At the HSE06 level, Mg substituting for Si (site 2 of 7) in Si7C (Pm) (1 in 28) shows a density of states within about 0.4 eV of the Fermi level of 0.088 states/eV per atom.
According to HSE12s, the (112̄0) surface of Ti₂SnN (titanium tin nitride) (R3m) (6.1-Å-thick slab) has a work function of 3.74 eV.